We ran HSE06 hybrid DFT on a Hf_{Si} center in β-Si₃N₄ (charge -1, spin 1/2, about Cs symmetry, nucleus: Si with 4 N at 1.65 to 1.75 Å, 3.06 Å from the atom with the most spin, mean of 2 alike) (remark: the isotropic part lacks core polarization) and found that its A_iso(²⁹Si) is -63.8 MHz and its anisotropic ²⁹Si hyperfine constant b (A∥ = a + 2b) is -3.11 MHz.

When an unsupported 8-cation-layer ZrO₂ (011) slab cleaved from the monoclinic P21/c phase (in-plane lattice relaxed, with areas as cut, bare) is calculated with HSE06 on r2SCAN+rVV10 geometries (remark: not checked against measurements; the k-mesh can miss a band edge), the ionisation energy (mean of both faces) is 7.16 eV, the depth of the conduction band minimum below the vacuum level, averaged over both faces is 1.79 eV and the calculated E_gap (counting any surface states) is 5.37 eV.

We ran RPBE//rev-vdW-DF2 on dissociation of adsorbed Al(CH₃)I into Al(CH₃)* and I* on Al-terminated θ-CuAl₂(001) (remark: this method puts whole depositions too far uphill) and found that its reaction energy E_rxn, non-interacting separate adsorbates is 0.22 eV.

We ran optB88-vdW//rev-vdW-DF2 on AlH_ads on ruthenium (0001) (remark: the same calculation in rev-vdW-DF2 missed its lab check) and found that its E_f relative to Al(s) and H₂(g) is -1.26 eV.

We ran r2SCAN+rVV10 + SOC on Ni substituting for S in free-standing monolayer 2H-WS₂ (remark: such values missed their lab check) and found that its E(0/−1) - E_VBM is 1.71 eV, its E_CBM - E(0/−1) is 0.00 eV and its position of the 0/-1 defect transition level relative to E_vac is -4.01 eV.

When cleavage of the AlCl–Cl bond in gas-phase AlCl₂ is calculated with ωB97M-V//ωB97X-D3(BJ) (remark: not checked against measurements), the BDE at 0 K is 2.84 eV.

When F_{C}–As_{Si} in 4H-SiC (in its lowest form at each charge) is calculated with r2SCAN meta-GGA (remark: not checked against measurements), the E(+1/0) - E_VBM is 2.15 eV, the pressure derivative of the (+1/0) level position above the valence-band maximum is 1 meV/GPa and the pressure derivative of the (+1/0) level depth below the conduction-band minimum is 1 meV/GPa.

When gaseous MoMe6 is calculated with PBE0-D3(BJ), the closest Mo-C separation between the central atom and its ligands is 2.108 Å, the longest Mo–C distance from central atom to ligand is 2.169 Å, the IAO atomic charge at the Mo center is 1.31 e and the central-atom Mo charge from Bader charge analysis is 1.82 e.

We ran r2SCAN meta-GGA on an O atom (bonded to 2 In and 2 Zn; 2.39 Å from the defect) at an O vacancy holding one H (charge -1; as H on metal; the missing O was bonded to 1 In and 3 Zn; nearest metals Ga at 1.5 Å, In at 1.8 Å, Zn at 2.5 Å, Zn at 2.6 Å and Zn at 3.3 Å) in amorphous In-Ga-Zn oxide (In:Ga:Zn = 1:1:4) (remark: not checked against measurements; a learned potential made the glass; metals trap two of the electrons, and in HSE06 such forms are almost never as stable as charge +1; without the cell's charged background, about 0.2 eV higher per unit of positive charge; with the core hole its sign may differ) and found that its initial-state chemical shift of the O 1s binding energy from its mean in the defect-free film is -0.53 eV and its initial-state oxygen 1s core-electron binding energy minus that of the same atom without the defect is -0.31 eV.

We ran HSE06-D3(BJ)//r2SCAN+rVV10 on the reaction PH3(g) → PH2* + H* (dissociative adsorption; PH2 goes to the Si atom and H to the Ge atom) at the two atoms of one dimer (bare Si and bare Ge) on 2×1 reconstruction of the clean Si(001) surface (2.36 nm² cell) (remark: not checked against measurements) and found that its adsorption energy before reaction (negative if bound) is -1.48 eV and its reaction energy ΔE, separated reactants → product is -2.00 eV.

When the gas-phase dissociative ionization e⁻ + Ta(tBu)Cl4 → Ta(tBu)Cl3 + Cl⁺ + 2 e⁻ is calculated with r2SCAN-D4//ωB97X-D3(BJ) (remark: not checked against measurements), the thermochemical onset at 0 K is 16.88 eV.

When the reaction MoCp2Cl2* + O* → MoCpCl2* + cyclo[CH(O)CHCHCHCH]* on Mo(110) is calculated with harmonic transition-state theory on rev-vdW-DF2 (remark: this method missed its lab check on barriers; the barrier may be far too high, as the path may not begin at the reactant's lowest pose; only an estimate, as no saddle converged; further bonds break past the saddle), the log10 of the forward rate coefficient in s⁻¹ per surface site at 200 °C, for unit coverages of the reactants is 1.0, the log10 of the forward rate coefficient in s⁻¹ per surface site at 300 °C, for unit coverages of the reactants is 3.0, the log10 of the forward rate coefficient in s⁻¹ per surface site at 400 °C, for unit coverages of the reactants is 4.5 and the lg(k_rev/s⁻¹) at 300 °C, site-normalised, unit coverages is -7.3.